First-principles data

Si dangling bond (backed by two O and one Si) with Al in place of the Si near the interface of SiO2 on Si(110), 1.4 Å into the amorphous SiO2 from interface 1 by HISS (remark: one site in one model; a hybrid's energy for a metal is a doubtful reference; not checked against measurements) -> passivation reaction energy (negative if exothermic) exchanging atoms with fcc Al and Si (Fermi level at mid-gap of Si) -1.54 eV